bare (001) surface of monoclinic HfO₂, surface O atom (bonded to 2 Hf, and to O of the adsorbate; 0.3 Å below the adsorbate-free surface's top heavy atom) beside adsorbed atomic O, 0.95 nm⁻² coverage
functional: r2SCAN on r2SCAN+rVV10 geometries
remark: the surface is metastable, as it has a lower form
O Bader charge (ground state): -0.72 e

β-Ga₂O₃ in C2/m, no. 12, calcium–tin defect pair (Ca_Ga–Sn_Ga), q = 0, 6-fold coordinated Ga site, host Ga–O bond lengths 1.94–2.07 Å
functional: r2SCAN
average net Bader charge of 2 oxygen atoms at a distance of 1.5 Å from the defect centre: -1.33 e
average net Bader charge of 2 oxygen atoms at a distance of 2.5 Å from the defect centre: -1.31 e
Bader charge of one O atom 2.6 Å from the defect center: -1.31 e
Bader charge of one O atom 2.7 Å from the defect center: -1.32 e
Bader charge of one Ga atom 2.7 Å from the defect center: 1.99 e
Bader charge of one Ga atom 2.8 Å from the defect center: 2.00 e

adsorbate-free wurtzite-type ZnO(101̄0), surface O atom (bonded to 2 Zn, and to Si of the adsorbate; level with the adsorbate-free surface's top heavy atom) beside reacted Si2H6 (split into H4Si2 (on O and Zn) and 2 × H (on Zn)), 0.75 nm⁻² coverage
functional: r2SCAN on r2SCAN+rVV10 geometries
remark: other products may be lower
O Bader charge (ground state): -1.49 e
QTAIM charge of O in the presence of the core hole, including the hole's charge: -0.91 e

(101) surface of α-cristobalite SiO₂ with a single-silanol density of 4.9 nm⁻², O atom (in C2H6GaO3; bonded to C and O) of the adsorbed product of the step O-GaMe2* + O3 → O-GaMe(OOOMe)* (earlier: GaMe3 binds at O-H and loses Me as CH4), 0.61 nm⁻² coverage
functional: r2SCAN on r2SCAN+rVV10 geometries
remark: the product may have lower forms
O Bader charge (ground state): -0.56 e
QTAIM charge of O in the presence of the core hole, including the hole's charge: -0.31 e
increase in the adsorbate's Bader electron population with the core hole (an overestimate of the charge transfer): 0.11

monoclinic ZrO2 in P21/c, C on O's site next to Ti on Zr's site, charge -2, on the O site with 4 Zr at 2.15 to 2.27 Å, atom: O with 2 Zr at 2.01 to 2.09 Å and 1 Ti at 2.30 Å, 2.3 Å from the defect
functional: r2SCAN
net Bader charge on O in the ground state: -1.28 e
change in O Bader charge relative to the perfect crystal: 0.02 e

Si(100)-(2×1), with one H on each dimer atom, O atom (in C5HCuF6O2; bonded to C and Cu; one of 2 alike) of the adsorbed product of the step Si-H* + Cu(hfac)2 → Si-Cu(hfac)* + Hhfac, coverage 0.85 per nm²
functional: r2SCAN on r2SCAN+rVV10 geometries
remark: the product may have lower forms; less sure, as electrons probably drifted into a level that the hole pulls down
QTAIM charge of O in the presence of the core hole, including the hole's charge: -0.72 e
increase in the adsorbate's Bader electron population with the core hole (an overestimate of the charge transfer): 0.27

Ir(111) with one fcc-bound O atom per four top-layer Ir atoms (2×2 periodicity), surface O atom (bonded to Ir, and to Ti of the adsorbate; 0.7 Å above the adsorbate-free surface's top heavy atom) beside intact adsorbed TiF4, 0.98 nm⁻² coverage
functional: r2SCAN on r2SCAN+rVV10 geometries
remark: partly dissociated, with a bond stretched by over 18%; a bond of the surface opens
O Bader charge (ground state): -0.93 e
QTAIM charge of O in the presence of the core hole, including the hole's charge: -0.65 e

2H-AlN, oxygen–scandium defect pair (O_N–Sc_Al), charge -1, atom: O with 3 Al at 1.77 to 1.95 Å and 1 Sc at 2.08 Å, part of the defect
functional: r2SCAN
net Bader charge on O in the ground state: -1.70 e

cubic Sc2O3 in Ia-3, Zr on Sc's site next to a vacancy of O, charge +1, on the Sc site with 6 O at 2.08 to 2.16 Å
functional: r2SCAN
average net Bader charge of 2 oxygen atoms at a distance of 2.2 Å from the defect centre: -1.40 e
Bader charge of one O atom 2.4 Å from the defect center: -1.39 e
average net Bader charge of 2 scandium atoms at a distance of 2.6 Å from the defect centre: 1.95 e
Bader charge of one O atom 2.6 Å from the defect center: -1.38 e
Bader charge of one Sc atom 2.9 Å from the defect center: 1.94 e
average net Bader charge of 2 oxygen atoms at a distance of 3.0 Å from the defect centre: -1.39 e

TiN(111)–Hf₀.₅Zr₀.₅O₂–TiN(111) sandwich structure with Hf₀.₅Zr₀.₅O₂ in the orthorhombic phase, O atom (bonded to 2 Hf at 2.06 to 2.10 Å, 1 La at 2.42 Å and 1 Zr at 2.50 Å; bonded to the added La; 4.2 Å into the orthorhombic Hf0.5Zr0.5O2 from the electrode's outer plane that the polarization points towards) at La on Zr's site (2.5 Å into the orthorhombic Hf0.5Zr0.5O2 from the electrode's outer plane that the polarization points towards) in a stack
functional: r2SCAN
remark: one small model of the interface; the stack's own moments are left out
O Bader charge (ground state): -1.37 e

bixbyite In2O3 in Ia-3, Ti on In's site next to interstitial O, charge +1, on the In site with 6 O at 2.13 to 2.23 Å, atom: O with 1 O at 1.47 Å, 1 Ti at 1.98 Å and 1 In at 2.18 Å, part of the defect
functional: r2SCAN
net Bader charge on O in the ground state: -0.64 e
change in O Bader charge relative to the perfect crystal: 0.65 e

one oxygen atom introduced into the amorphous Ti₆₀Ni₄₀ structure, one supercell, lowest-energy site, neighbors Ti 2.09, Ti 2.09, Ti 2.12, Ti 2.13, Ti 2.14, Ti 2.17 Å
functional: r2SCAN
remark: a learned potential made the glass
net Bader charge of the oxygen atom: -1.45 e
estimated partial volume per O atom: 1.5 Å^3
change in the cell's magnetic moment on adding O: -0.28 μ_B
displacement of the most displaced host atom (Ti): 0.22 Å

bare Ge(100) slab with p(2×2) dimer buckling, O atom (bonded to C, and to Ge of the surface) of intact adsorbed EtCOOH, 0.78 nm⁻² coverage
functional: r2SCAN on r2SCAN+rVV10 geometries
remark: less sure, as electrons probably drifted into a level that the hole pulls down
QTAIM charge of O in the presence of the core hole, including the hole's charge: -0.74 e
increase in the adsorbate's Bader electron population with the core hole (an overestimate of the charge transfer): 0.31